According to r2SCAN, an In atom (bonded to 4 O; 3.69 Å from the defect) at an O vacancy holding one H (charge +1; as H on metal; the missing O was bonded to 1 In and 2 Zn; nearest metals Zn at 1.5 Å, Zn at 1.6 Å, In at 2.5 Å, Ga at 2.9 Å and Zn at 3.4 Å) in amorphous InGaZnO4 of low density (5.53 g/cm³) (remark: such values missed their lab check, which had only other elements; a learned potential made the glass) has a quadrupole coupling constant C_Q of ¹¹⁵In of -206 MHz and a quadrupolar asymmetry parameter ηQ of 0.80.
At the HSE06 on r2SCAN geometries level, an In atom (with a share of the trapped electrons; neighbours O at 2.09, 2.20 and 2.27 Å; nearest metal In at 3.09 Å; 1.62 Å from the defect) at an O vacancy (charge 0; the missing O was bonded to 4 In; nearest metals In at 1.6 Å, In at 2.1 Å, In at 2.1 Å and In at 2.7 Å) in amorphous In2O3 (remark: such values missed their lab check, which had only other elements; a learned potential made the glass; it may ionize in a larger cell; the sign means little, as η is near 1) shows a quadrupole coupling constant C_Q of ¹¹⁵In of -246 MHz and a quadrupolar asymmetry parameter ηQ of 0.93.
According to r2SCAN, an In atom (bonded to 6 O; 2.81 Å from the defect) at interstitial H (charge +1; as a hydroxyl; nearest metals In at 2.5 Å, Ga at 2.7 Å, In at 2.7 Å, In at 2.8 Å and In at 3.1 Å) in amorphous In-Ga-Zn oxide (In:Ga:Zn = 2:1:1) (remark: such values missed their lab check, which had only other elements; a learned potential made the glass) has a quadrupole coupling constant C_Q of ¹¹⁵In of -215 MHz and a quadrupolar asymmetry parameter ηQ of 0.61.
At the LAK on r2SCAN geometries level, an In atom (bonded to 5 O; to 6 O without the defect; 3.90 Å from the defect) at interstitial H (charge -1; as a hydroxyl; nearest metals In at 2.6 Å, Zn at 2.7 Å, In at 2.7 Å, In at 2.7 Å and Zn at 2.8 Å) in amorphous In-Zn-O with In:Zn = 2:1 (remark: such values missed their lab check, which had only other elements; a learned potential made the glass; it may ionize in a larger cell; metals trap two of the electrons, and in HSE06 such forms are almost never as stable as charge +1; the sign means little, as η is near 1) shows a quadrupole coupling constant C_Q of ¹¹⁵In of 210 MHz.
According to r2SCAN with semicore states, an In atom (bonded to 6 O at 2.14 to 2.44 Å) in amorphous In-Ga-O with In:Ga = 2:1 (non-defective cell, melt-quench realization 2) (remark: such values missed their lab check, which had only other elements; a learned potential made the glass; the sign means little, as η is near 1) has a quadrupole coupling constant C_Q of ¹¹⁵In of 219 MHz.
At the r2SCAN level, an In atom (bonded to 5 O at 2.08 to 2.29 Å) (the higher in coupling of 2 such) in amorphous 5:1:6 indium-gallium-zinc oxide (non-defective cell, melt-quench realization 1) (remark: such values missed their lab check, which had only other elements; a learned potential made the glass) shows a quadrupole coupling constant C_Q of ¹¹⁵In of 331 MHz and a quadrupolar asymmetry parameter ηQ of 0.73.
At the HSE06 on r2SCAN geometries level, an In atom (with a share of the trapped electrons; neighbours O at 2.23, 2.34, 2.36 and 2.60 Å; nearest metal In at 3.09 Å; 1.5 Å from the defect) at an O vacancy holding one H (charge -1; as H on metal; the missing O was bonded to 3 In; nearest metals In at 1.5 Å, In at 2.2 Å, Ga at 2.5 Å, In at 2.7 Å and In at 3.5 Å) in amorphous 3:1:2 indium-gallium-zinc oxide (remark: such values missed their lab check, which had only other elements; a learned potential made the glass; it may ionize in a larger cell; metals trap two of the electrons, and in HSE06 such forms are almost never as stable as charge +1; includes a lasting rearrangement of the glass) shows a quadrupole coupling constant C_Q of ¹¹⁵In of -313 MHz and a quadrupolar asymmetry parameter ηQ of 0.59.
At the HSE06 on r2SCAN geometries level, an In atom (bonded to 6 O; 3.15 Å from the defect) at interstitial H (charge +1; as a hydroxyl; nearest metals In at 2.5 Å, In at 2.7 Å, Zn at 2.7 Å, In at 2.9 Å and In at 3.1 Å) in amorphous In-Ga-Zn oxide (In:Ga:Zn = 10:1:1) (remark: such values missed their lab check, which had only other elements; a learned potential made the glass; the sign means little, as η is near 1) shows a quadrupole coupling constant C_Q of ¹¹⁵In of -197 MHz.
At the HSE06 on r2SCAN geometries level, an In atom (bonded to 5 O; to 6 O without the defect; 2.25 Å from the defect) at an O vacancy (charge +2; the missing O was bonded to 3 In; nearest metals In at 2.0 Å, In at 2.3 Å, In at 2.7 Å, In at 3.2 Å and In at 3.3 Å) in amorphous In-Zn-O with In:Zn = 5:1 (remark: such values missed their lab check, which had only other elements; a learned potential made the glass) shows a quadrupole coupling constant C_Q of ¹¹⁵In of -145 MHz.
According to LAK on r2SCAN geometries, an In atom (bonded to 5 O; to 6 O without the defect; 2.16 Å from the defect) at an O vacancy (charge 0; the missing O was bonded to 2 In and 2 Zn; nearest metals In at 2.0 Å, In at 2.2 Å, Zn at 2.6 Å, Zn at 3.1 Å and In at 3.7 Å) in amorphous In-Ga-Zn oxide (In:Ga:Zn = 2:1:2) (remark: such values missed their lab check, which had only other elements; a learned potential made the glass; it may ionize in a larger cell) has a quadrupole coupling constant C_Q of ¹¹⁵In of 164 MHz.